Calculated properties

Ca$_2$HfPbO$_6$ (space group P4/mmm), on the lattice of Ca2TiPbO6 by PBEsol => CBM effective mass 0.26 m_e
MgLi$_2$SiS$_4$ (space group Pmn2$_1$) by PBE0 => theoretical direct band gap 5.234 eV
ZrV$_3$N$_4$ (space group Cmmm) by PET-OMat-S (machine-learned potential) (remark: not the ground state; without LO-TO splitting) => highest optical phonon frequency at Γ 632 1/cm
In$_2$GaAs$_3$ (space group Imm2), +4.5% shear strain between [001] and [100] by PET-OMat-S (machine-learned potential) => softest optical mode frequency at q = 0 (negative if unstable) 52.78 1/cm
AgPt$_3$B (space group P6/mmm) by PW91 => mean density of states in a window of roughly ±0.2 eV centred on E$_F$ 0.352 states/eV per atom
Al$_2$GeSiO$_7$ (space group Cm), +1% biaxial strain in the (001) plane by rev-vdW-DF2 => CBM effective mass 0.43 m_e
LuNi$_2$Si$_2$ (space group I4/mmm) by PBEsol => volume 14.1 Å^3/atom
ordered ZrS$_{1.5}$Se$_{0.5}$ (space group P3m1) by LDA => shear modulus (VRH average) 31.04 GPa, Hill-averaged Young's modulus 75.59 GPa, second-order elastic constant C$_{11}$ 142.4 GPa, second-order elastic constant C$_{12}$ 30.02 GPa, second-order elastic constant C$_{13}$ 12.26 GPa